H-terminated Si(110), reaction SiHSiH3(g) + H* → SiH2(SiH3)* (insertion in a surface bond) at a surface Si atom, 1.25 nm² surface cell / r2SCAN+rVV10 (remark: a structure isn't fully relaxed) / zero-point correction to the reaction energy (from the separated reactants to the product) 0.12 eV
the sublimation ZnCl2(s) → ZnCl2(g), framework structure, space group I-42d, 2 formula units per primitive cell / r2SCAN-D4//rev-vdW-DF2 (remark: the same calculation in rev-vdW-DF2 missed its lab check on differences between like compounds) / static sublimation energy (no vibrations) 148.3 kJ/mol / sublimation enthalpy at 298 K 144.8 kJ/mol / D4 dispersion part of the static sublimation energy 21.5 kJ/mol
t-Hf0.5Zr0.5O2 (space group P42/nmc) with 6.25% Y on cation sites, 1.56% compensating V_O and 1.56% uncompensated V_O, each per O site, zero external stress, random alloy modelled by one Hf15Zr15Y2O62 SQS / HSE06 hybrid DFT (remark: not checked against measurements) / theoretical band gap (counting any defect levels) 2.30 eV
the aqueous cleavage of the Si-Si bond of Si(SiH3)F2-SiH3 (a cluster model of silicon) by acid hydrolysis with H3O⁺, 3 further explicit waters, etchant at 1 mol/L, direct path with no adduct / ωB97M-V/SMD//B3LYP-D4 (remark: this method missed its lab check; probably too high, as the hydronium must stay beside the bond) / gas-phase electronic part of the Gibbs energy barrier at 25 °C 149.0 kJ/mol / continuum solvation part of the Gibbs energy barrier at 25 °C -53.9 kJ/mol / zero-point part of the Gibbs energy barrier at 25 °C 2.5 kJ/mol / thermal enthalpy part of the Gibbs energy barrier at 25 °C -3.1 kJ/mol / entropic (-TΔS) part of the Gibbs energy barrier at 25 °C 55.8 kJ/mol
[Zn(C3H2O4)2(H2O)]²⁻ in aqueous solution, trigonal bipyramidal, singlet, ligand bound by 4 carboxyl O; ligand, in any protonation state: malonate / B3LYP-D4/C-PCM with no outer waters / highest harmonic wavenumber 3830 cm-1
gas-phase reaction Al(iPr-amd)(CH3)2 → Al(CH3)2 + iPr-amd, iPr-amd: N,N'-diisopropylacetamidinate / RPBE//PBE0-D3(BJ) (remark: not checked against measurements) / reaction enthalpy at 298 K 420.8 kJ/mol
reaction Ru(PhEt)(chd)* → Ru(chd)* + PhEt* on Ru(0001) precovered with 7.5 NH per nm², 1.59 nm² cell, PhEt: ethylbenzene, chd: 1,3-cyclohexadiene / rev-vdW-DF2 (remark: this method missed its lab check on clean surfaces' barriers; the clean surface's value is doubtful; DFT didn't follow the whole path; it binds differently on the clean surface) / energy of the transition state less that on the clean surface, both relative to the gas 1.03 eV
F-doped amorphous In-Zn-O (one F_O, In:Zn = 5:1), mean over sites, Fermi level at the conduction band minimum, against ½F2 and ½O2 / HSE06 hybrid DFT (remark: a learned potential made the glass; not checked against measurements; some sites trap no further electrons) / formation energy (charge +1) -1.68 eV